Within a mean-field microkinetic model on rev-vdW-DF2 (worse than guessing on published processes), thermal ALD of Ni on Ni(111) from Ni(Me-amd)2, then AlH3(N(CH3)3) (doses: 10 Pa for 2 s then 100 Pa for 10 s, with 5 s purges, Me-amd: N,N'-dimethylacetamidinate) (remark: this model missed its lab check; the model has no sink for the precursor's carbon, so any that stays limits growth; the cycles deposit an excess of the co-reactant's metal, off the film's composition, with solid AlN favoured; the co-reactant alone keeps depositing its own metal) is found to have a net Ni deposition per ALD cycle at 400 °C of 0.95 atoms/nm².

thermal atomic layer deposition of NiSi on Ni/Si-terminated NiSi(111) using Ni(Me-amd)2 followed by SiH4 (doses: 10 Pa for 2 s then 100 Pa for 10 s, with 5 s purges, Me-amd: N,N'-dimethylacetamidinate) was studied in a mean-field microkinetic model on rev-vdW-DF2 (worse than guessing on published processes) (remark: this model missed its lab check; growth from the precursor alone may be false; the precursor already loosens a ligand as it lands; the model has no sink for the precursor's carbon, so any that stays limits growth; saturation is unsure, as dense layers rebuild the surface; by-products leave only because the model's crowding weakens their binding; unlimited, CVD-like growth from an endless supply of gas, off the film's composition, with solid C favoured; not yet steady), where its net Ni deposition per ALD cycle at 200 °C equals 2.0 atoms/nm² and its net Si deposition per ALD cycle at 200 °C equals 4.0 atoms/nm².